Calculated properties

Within r2SCAN + one-dimensional multiphonon theory with HSE06 coupling, the point defect Ag_Si in 4H-CSi (at a hexagonal (h) Si lattice site, total spin moment 3 μB in the 0 charge state and 2 μB in the -1 charge state) (remark: the spin is unsure; other routes probably dominate; such values missed their lab check badly, and real capture can be far faster) is found to have a direct multiphonon hole capture cross-section at room temperature, charge state -1 of 6.4e-21 cm².